DFT results

A15 AuZr<sub>3</sub> in Pm-3n by MACE-MPA-0 (machine-learned potential) => heat of formation -0.4 eV atom⁻¹
In3Ga3SSe5 in Cm, sheet, 1 layer by r²SCAN+rVV10 => heat of formation -0.6 eV atom⁻¹
MnNiSn in P63/mmc by MACE-MPA-0 (machine-learned potential) => heat of formation -0.1 eV atom⁻¹
Mo<sub>3</sub>Si<sub>4</sub>Ge<sub>2</sub> in C2 by PBEsol => heat of formation -0.4 eV atom⁻¹